Simulation summary

Within r2SCAN, the (110) surface of LaCu13 (Fm-3c) (ending in half a plane of LaCu over Cu) is found to have an out-of-plane displacement of outer lanthanum atoms (positive away from the slab centre) of -0.41 Å and an out-of-plane displacement of outer copper atoms (positive away from the slab centre) of 0.00 Å.

Within r2SCAN+rVV10 with HSE06 band edges, fluorine incorporated on the tellurium sublattice in zinc-blende CdTe (in the growth that favours it most) is found to have a defect formation energy E^f for a mid-gap Fermi level of 1.34 eV.

Within HSE06, the Cu2LuO4(211) surface (No. 88) (Cu termination above O, from the bulk band edges) is found to have an EA of 3.3 eV.

Within r2SCAN with HSE06 band edges, oxygen incorporated on the fluorine sublattice in BaGeF6 (No. 166) is found to have a zero-phonon transition energy for hole capture by the q = -1 defect of 4.30 eV, a reorganization energy for hole capture by the q = -1 defect of 1.85 eV, a mean phonon energy Eph for capture of a hole by the -1 charge state of 49 meV, a lower bound on the HR factor for hole capture at charge -1 of 37.6, a classical barrier for nonradiative hole capture in charge state -1 of 0.81 eV and an emission peak energy for radiative hole capture in charge state -1 of 2.45 eV.

Magnesium incorporated on the yttrium sublattice in Y6SeO12 (No. 148) was studied in HSE06, where its E(-/+) - E_VBM equals 1.22 eV and its E_CBM - E(-/+) equals 2.70 eV.

Within r2SCAN with HSE06 band edges, a tungsten vacancy in WSr3N4 (No. 31) is found to have an unpaired electron number in the q = +3 state of 1, an unpaired electron number in the q = +2 state of 0.00, an unpaired electron number in the q = +1 state of 1, an unpaired electron number in the q = 0 state of 0.00, an unpaired electron number in the q = -1 state of 1 and an unpaired electron number in the q = -2 state of 0.00.

Within r2SCAN+rVV10, PaOI (No. 166) is found to have a calculated monolayer band gap of 0.30 eV, a calculated lowest single-layer direct bandgap of 0.32 eV and a calculated Eg (monolayer, with SOC) of 0.23 eV.

Within r2SCAN+rVV10, PtSiBi (No. 166) is found to have a nearest-neighbour Pt–Si distance of 2.42 Å and a nearest-neighbour Pt–Bi distance of 2.84 Å.